Simulation summary

crystal, case, theory, remark, result
rutile TiO2 with 6 Zr for Ti in 8 formula units, "one quasi-random cell, stress-free, space group Cm, the ideal rutile cell's axes a ≤ b", PBEsol on r2SCAN+rVV10 geometries, not checked against measurements, mean Born effective charge of Ti along a 5.51 e; mean Born effective charge of Ti along b 5.52 e; mean Born effective charge of Ti along c 6.49 e; mean Born effective charge of Zr along a 5.62 e; mean Born effective charge of Zr along b 5.62 e; mean Born effective charge of Zr along c 6.73 e
rutile TiO2 with 2 Al for Ti and 1 O vacancy in 8 formula units, "one quasi-random cell, stress-free, space group Cm, the ideal rutile cell's axes a ≤ b", PBEsol on r2SCAN+rVV10 geometries, not checked against measurements, mean Born effective charge of Ti along a 5.61 e; mean Born effective charge of Ti along b 5.61 e; mean Born effective charge of Ti along c 5.98 e; mean Born effective charge of Al along a 2.83 e; mean Born effective charge of Al along b 2.83 e; mean Born effective charge of Al along c 4.04 e
anatase TiO2 with 1 Ga for Ti and 1 V for Ti in 8 formula units, "lowest arrangement found, stress-free, space group P-42m, the ideal anatase cell's axes a ≤ b", PBEsol on r2SCAN+rVV10 geometries, not checked against measurements, mean Born effective charge of Ti along a 6.51 e; mean Born effective charge of Ti along b 6.51 e; mean Born effective charge of Ti along c 5.82 e; mean Born effective charge of Ga along a 4.61 e; mean Born effective charge of Ga along b 4.61 e; mean Born effective charge of Ga along c 3.40 e
(001)-oriented anatase TiO2/GeO2 superlattice, "3 and 1 cation planes in turn, stress-free, space group P-4m2, the ideal anatase cell's axes a ≤ b", PBEsol on r2SCAN+rVV10 geometries, not checked against measurements, mean Born effective charge of Ti along a 6.34 e; mean Born effective charge of Ti along b 6.34 e; mean Born effective charge of Ti along c 5.31 e; mean Born effective charge of Ge along a 4.24 e; mean Born effective charge of Ge along b 4.24 e; mean Born effective charge of Ge along c 4.68 e
periodic stack of TiO2 and SiO2 (110) layers sharing one rutile lattice, "1 and 3 cation planes in turn, stress-free, space group Pmm2, the ideal rutile cell's axes a ≤ b", PBEsol on r2SCAN+rVV10 geometries, not checked against measurements, mean Born effective charge of Ti along a 4.74 e; mean Born effective charge of Ti along b 4.74 e; mean Born effective charge of Ti along c 6.80 e; mean Born effective charge of Si along a 4.15 e; mean Born effective charge of Si along b 4.15 e; mean Born effective charge of Si along c 4.12 e
TiO2 anatase, "(100) film at -1% biaxial strain, space group Imma, the ideal anatase cell's axes", PBEsol on r2SCAN+rVV10 geometries, not checked against measurements, mean Born effective charge of Ti along a 6.44 e; mean Born effective charge of Ti along b 6.70 e; mean Born effective charge of Ti along c 5.71 e; mean Born effective charge of O along a -3.22 e; mean Born effective charge of O along b -3.35 e; mean Born effective charge of O along c -2.86 e
anatase TiO2 supercell of 8 formula units with 1 Bi substituting for Ti and 1 F for O, "lowest arrangement found, stress-free, space group Cm, the ideal anatase cell's axes a ≤ b", PBEsol on r2SCAN+rVV10 geometries, not checked against measurements; functionals give different space groups, mean Born effective charge of Ti along a 6.05 e; mean Born effective charge of Ti along b 6.49 e; mean Born effective charge of Ti along c 5.65 e; mean Born effective charge of Bi along a 4.01 e; mean Born effective charge of Bi along b 4.89 e; mean Born effective charge of Bi along c 5.13 e
"Ca-substituted rutile TiO2 (8-f.u. supercell, 1 Ca_Ti, 1 oxygen vacancy)", "lowest arrangement found, stress-free, space group Cm, the ideal rutile cell's axes a ≤ b", PBEsol on r2SCAN+rVV10 geometries, not checked against measurements, mean Born effective charge of Ti along a 5.19 e; mean Born effective charge of Ti along b 5.19 e; mean Born effective charge of Ti along c 5.98 e; mean Born effective charge of Ca along a 2.61 e; mean Born effective charge of Ca along b 2.61 e; mean Born effective charge of Ca along c 2.89 e